{"compound": "short-circuited Pt/o-Hf0.5Zr0.5O2/Pt heterostructure (polar Pca2_1 phase, all layers (111)-oriented)", "system": "6 cation planes thick, ordered alloy, fcc Pt strained to fit the film, abrupt single-domain model, polarization counted from cubic fluorite, with 1/2 O removed and 1/2 N added for each outermost cation at its top interface, polarized toward the top interface, at the interface that the polarization points toward", "method": "r2SCAN+rVV10", "remark": "not checked against measurements; an electrode reconstructed", "areal density of contacts from the film's Hf to the electrode's Pt [per nm²]": 15.5, "shortest length of contacts from the film's Hf to the electrode's Pt [Å]": 2.73, "mean length of contacts from the film's Hf to the electrode's Pt [Å]": 3.31, "areal density of contacts from the film's Zr to the electrode's Pt [per nm²]": 13.3, "shortest length of contacts from the film's Zr to the electrode's Pt [Å]": 2.91, "mean length of contacts from the film's Zr to the electrode's Pt [Å]": 3.16}